First-principles data

Within r2SCAN, a neutral In vacancy defect (VIn) in Zr$_2$AgIn in I4/mmm (32-site supercell) is found to have a density of states within about 0.4 eV of the Fermi level of 0.955 states/eV per atom.

Within PBEsol, the (0001) face of Pd$_3$Cu in P6$_3$/mmc (6.7 Å thick film) is found to have a work function of 5.33 eV.

Within PBEsol, a Pb-for-Al substitution (PbAl) in TiAl$_2$ in I4/mmm (1-in-18 replacement) is found to have a substitution energy of 1.50 eV.

Within B1WC, Zn$_3$CdSe$_4$ in Amm2 (remark: doubtful: the k-mesh, or the interpolation on it, may be too coarse) is found to have a reflectance at 589 nm of 21.06 %, a refractive index at 589 nm of 2.696 and an extinction coefficient at 589 nm of 0.041.